{"formula": "hydroxylated β-Ga2O3(010) with 5.8 terminal and 5.8 bridging OH/nm²", "case": "reaction OH* + EtOH → OEt* + H2O (surface group's replacement), 1.37 nm² cell", "xc": "transition-state theory on rev-vdW-DF2//r²SCAN+rVV10", "remark": "not checked against measurements; the barrier may be largely the molecule's release from another site; the products lie above the transition state", "log10 of the rate of crossing the barrier in s⁻¹ (from the gas at 1 Torr, per free site, 100 °C)": 4.1, "log10 of the rate of crossing the barrier in s⁻¹ (from the gas at 1 Torr, per free site, 200 °C)": 3.4, "log10 of the rate of crossing the barrier in s⁻¹ (from the gas at 1 Torr, per free site, 300 °C)": 3.0, "log10 of the rate of crossing the barrier in s⁻¹ (from the gas at 1 Torr, per free site, 400 °C)": 2.7, "log10 of the rate constant of crossing the barrier in s⁻¹ (from the adsorbed state, 100 °C)": 5.6, "log10 of the rate constant of crossing the barrier in s⁻¹ (from the adsorbed state, 200 °C)": 7.2}
{"formula": "non-crystalline In-Zn oxide of metal composition In:Zn = 2:1", "case": "In atom (neighbours O at 2.09, 2.10, 2.11, 2.17 and 2.48 Å; H at 1.87 Å; nearest metal Zn at 3.21 Å; 1.87 Å from the defect) at an O vacancy holding two H (charge 0; as two H on metals; the missing O was bonded to 3 In and 1 Zn; nearest metals In at 2.0 Å, In at 2.1 Å, In at 2.4 Å, Zn at 2.7 Å and In at 3.3 Å)", "xc": "LAK ΔSCF on r²SCAN geometries", "remark": "not checked against measurements; a learned potential made the glass", "core-level In 3d binding-energy shift (relative to its element's mean in the defect-free film) [eV]": -0.59}
{"formula": "hydroxylated hexagonal La2O3(0001), with 10.0 OH per nm²", "case": "surface O atom (bonded to 2 H and 2 La; donating 2 H bonds to O; 0.3 Å above the adsorbate-free surface's top heavy atom) beside reacted HCl (split into Cl (on La) and H (on O)), coverage 0.83 per nm²", "xc": "HSE06 ΔSCF on r²SCAN+rVV10 geometries", "remark": "its lab check passed, but had no case like this; one of several forms of this termination; the surface is metastable, as it has a lower form; other products may be lower; a little less sure, as it converged slowly", "core-level O 1s binding energy (from the vacuum level of the adsorbate-free surface, calibrated to one measured line) [eV]": 536.16}
{"formula": "a-InGaZnO (In:Ga:Zn = 1:4:1)", "case": "O atom (bonded to 3 Ga; 2.67 Å from the defect) at interstitial H (charge -1; as a hydroxyl; nearest metals Zn at 2.4 Å, Ga at 2.4 Å, Ga at 2.4 Å, Ga at 2.5 Å and Ga at 2.7 Å)", "xc": "DFT-r2SCAN", "remark": "such values missed their lab check; a learned potential made the glass; metals trap two of the electrons, and in HSE06 such forms are almost never as stable as charge +1; includes a lasting rearrangement of the glass", "quadrupole coupling C_Q of ¹⁷O [MHz]": 4.72, "field-gradient asymmetry η": 0.58}
{"formula": "2H-AlN", "case": "point defect P_{Al}, net spin 0 μB at charge 0 and 1 μB at charge -1", "xc": "DFT-HSE06", "remark": "one charge is never the lowest (negative U); such barriers missed their lab check, and real ones can be far lower", "classical capture barrier from the configuration-coordinate curves (electron capture at charge 0) [eV]": 0.23}
{"formula": "hafnon (HfSiO4)", "case": "point defect Cu_{Hf}, charge +1, spin 2, about C1 symmetry, nucleus: O with 1 Si at 1.67 Å and 1 Hf at 2.15 Å, 2.94 Å from the atom with the most spin", "xc": "DFT-HSE06", "remark": "a lower, rearranged state exists", "isotropic ¹⁷O hyperfine coupling a [MHz]": -12.3, "axial ¹⁷O hyperfine coupling b (A∥ = a + 2b) [MHz]": -29.2, "quadrupole coupling eQVzz/h of ¹⁷O [MHz]": -12.5, "field-gradient asymmetry η": 0.65, "net spin on the atom (in its Voronoi cell) [electrons]": 0.743, "net s spin on the atom (in its PAW sphere) [electrons]": 0.011}
{"formula": "SiH4 on Si-terminated Mo3Si(110) with 8.9 Cl atoms per nm² preadsorbed", "case": "1.35 nm² cell", "xc": "rev-vdW-DF2", "remark": "this method missed its lab check on clean surfaces", "adsorption energy (negative if bound) [eV]": -0.17}
{"formula": "SiI4(ads) → SiI3(ads) + I(ads) on tetragonal MoSi2(110) (Mo/Si termination)", "xc": "optB88-vdW//rev-vdW-DF2", "remark": "not checked against measurements", "reaction energy (each species adsorbed separately) [eV]": -0.80}
{"formula": "HfC", "sg": "Fm-3m", "case": "calcium diffusion by exchange with a vacancy, on Hf's site, paired with a vacancy of Hf", "xc": "optB86b-vdW on r²SCAN geometries", "remark": "not checked against measurements", "solute-vacancy binding energy (positive if they attract) [eV]": 1.49}
{"formula": "AlF3 in its bulk form", "sg": "R-3c", "case": "etch reaction AlF3(s) + CH3COOH(g) → AlF2(CH3COO)(g) + HF(g)", "xc": "ωB97M-V//r²SCAN+rVV10", "remark": "only r2SCAN+rVV10 has a lab check's verdict", "overall reaction energy per atom removed [eV]": 2.77}
{"formula": "a-SiO_x with x = 1.5 (simulation cell: Si44O66)", "case": "one triplet O2 molecule, at one cell's bottleneck, in a ring of 10 Si and 9 O atoms, centred 2.49 Å from the nearest atom of the undisturbed glass, closest contact O to O 2.65 Å", "xc": "PBE0-D3(BJ) on r²SCAN+rVV10 geometries", "remark": "not checked against measurements; the glass is a bond-switching model; the search can miss sites where the gas takes an electron or reacts", "barrier to permeation (highest point of the easiest path through the glass, relative to the free gas) [eV]": 0.10, "barrier to diffusion (highest point of the easiest path through the glass, relative to the lowest site) [eV]": 0.32}
{"formula": "reaction Ni(CH3CH(CH2)CH3)(tmeda)Cl* + H* → Ni(tmeda)Cl* + CH3CH(CH3)CH3* on Al-terminated NiAl(100)", "case": "tmeda: tetramethylethylenediamine", "xc": "rev-vdW-DF2", "remark": "this method puts whole depositions too far uphill", "reaction energy (each species adsorbed separately) [eV]": -2.69}